Calculated properties

CdInAlO4 (space group R3m); SevenNet-l3i5 (machine-learned potential); incompressibility: 151 GPa